HfB2 in P6/mmm, Zn migration by the interstitial mechanism
functional: r²SCAN
local magnetic moment on Zn in the most stable configuration: 0 μ_B
relaxation volume Ω_rel of the lowest-energy state: 22.8 Å^3
d_min(Zn-B) in the lowest-energy configuration: 2.00 angstrom